Calculated properties

- CH3NN_ads on platinum (111): rev-vdW-DF2 minimum adsorbate–surface N–Pt distance 1.98 Å, internal C-H bond length of the adsorbate 1.10 Å, internal C-N bond length of the adsorbate 1.47 Å, d(N–N) in the adsorbate 1.23 Å